Calculated properties

With r2SCAN, we obtain for a neutral Pt monovacancy in Au2 Pt1 Y1 (space group No. 119) (36-atom simulation cell) a mean outward NN displacement Δr around the defect of -0.015 Å and a maximum host-atom displacement of 0.081 Å.

Calculations on a neutral Pd vacancy (site 1 of 3) in RuPd5GeSi2 (space group Amm2) (36-atom cell, from the pure elements) with PBEsol yield a ΔEf of 1.38 eV.

Calculations on Hf1 Nb2 Ni4 Si8 Ta1 (space group No. 107) with HSE06 (remark: doubtful) yield a volume per atom of 13.9 Å^3/atom.

Calculations on a neutral In monovacancy in ordered InTa0.5Nb0.5N2 (space group No. 187) (32 atoms per supercell, pure elements as reference) with r2SCAN yield a ΔEf of -1.09 eV.